Simulation summary

formula & symmetry & case & method & result \\
\hline
tetragonal LaMgSn & I4/mmm, No. 139 & - & DFT (PBEsol) & line resistivity at 8 nm linewidth and 300 K (square cross-section) 83.2 μΩ-cm \\
tetragonal Mg₂Hg₂In & I4mm, No. 107 & wavelength: 250, thickness: 10 & DFT (PBE) & chroma C* 0.00; α_sol (flat surface) 14 %; daylight transmittance at a film thickness of 10 nm 19 %; width of the hyperbolic energy window 0.00 eV; ΔR between polarizations at 250 nm 2 points \\
La3AlCl3 & Pm-3m & - & r²SCAN+rVV10 & net magnetization 0.0 μB/atom \\
Rb2KTlCl4 & R-3m & - & hybrid DFT (HSE06) & calculated VBM–CBM gap 5.5 eV \\
GaHfS4Cl & Pmmn & - & r²SCAN+rVV10 & electron effective mass 0.55 m_0 \\
Y₂MgSe₄ spinel & - & - & r²SCAN+rVV10 & net magnetization 0.0 μB/atom \\
Sr6GaGe & R-3 & - & DFT (r2SCAN) & V/N 48 Å3/atom \\
MgPdH & P213 & - & DFT (PBEsol) & line resistivity at 8 nm linewidth and 300 K (square cross-section) 73.9 μΩ-cm \\
orthorhombic AuICl₂ & C222₁, No. 20 & - & hybrid DFT (HSE06) & calculated smallest direct gap 1.55 eV \\
cubic YMgHgIn & F4̄3m, No. 216 & - & DFT (r2SCAN) & ρ(300 K) 25 μΩ-cm \\
rhombohedral ZnScGaO₄ & R3m, No. 160 & - & hybrid DFT (HSE06) & calculated VBM–CBM gap 4.2 eV \\
orthorhombic ordered AgBr₀.₅Cl₀.₅ & Amm2, No. 38 & - & vdW-DF-cx & crystal density 6.25 g/cm³; E_hull (compound itself excluded from the hull) 11 meV atom⁻¹ \\
tetragonal B₅H₉ & I4mm, No. 107 & - & r²SCAN+rVV10 & net magnetization 0.0 μB/atom \\
NaZnAs & Pnma & - & DFT (r2SCAN) & minimum direct band gap in r2SCAN (starting point of the model) 1.15 eV \\
cubic Mg₃SbBr₃ & Pm3̄m, No. 221 & - & r²SCAN+rVV10 & E_form -1.2 eV per atom \\
RbNaMo3O10 & Pnma & - & DFT (r2SCAN) & crystal density 4.12 g/cm³; E_hull (compound itself excluded from the hull) 4 meV atom⁻¹; atomisation energy per atom 5.33 eV per atom \\
orthorhombic Li(NH₃)Cl & Cmc2₁, No. 36 & - & vdW-DF-cx & net magnetization 0.0 μB/atom \\
monoclinic La(OH)Se & P2₁/m, No. 11 & - & DFT (r2SCAN) & V/N 20 Å3/atom \\
hexagonal YNi₂Zn₃ & P6/mmm, No. 191 & wavelength: 633, thickness: 10 & PBEsol, from the optical spectrum & Drude plasma energy ħω_p 5.62 eV \\
Ta2CoSi2 & Immm & element: Ta & DFT (PBE) & principal component of the electric field gradient at the tantalum nucleus 8.49 10²¹ V/m²; η_Q(Ta) 0.66; magnitude of eQV_zz/h for ¹⁸¹Ta 650.80 MHz; highest ¹⁸¹Ta NQR frequency 133 MHz \\
trigonal BaBr₂ & P3̄m1, No. 164 & - & hybrid DFT (HSE06) & calculated VBM–CBM gap 5.5 eV \\
hexagonal MgSe & P6₃/mmc, No. 194 & - & a calculation of effective masses (r²SCAN on HSE06's structure, without spin-orbit coupling) & effective hole mass m_h* along the direction of smallest mass 0.24 m_0; maximum eigenvalue of the hole effective-mass tensor 0.86 m_0; energy separation to the next band at the valence band maximum 0.96 eV; closest approach in energy of the next band to the lowest conduction band in the vicinity of the CBM 0.05 eV; minimum VB1–VB2 splitting over states near the VBM 0.85 eV \\
rhombohedral Sn₂SeBr₂ & R3̄m, No. 166 & - & HSE06+D3 & calculated smallest direct gap 1.13 eV; crystal density 5.27 g/cm³; E_hull (compound itself excluded from the hull) 69 meV atom⁻¹ \\
orthorhombic ZnBe₄S₅ & Cmc2₁, No. 36 & - & hybrid DFT (HSE06) & V/N 15 Å3/atom \\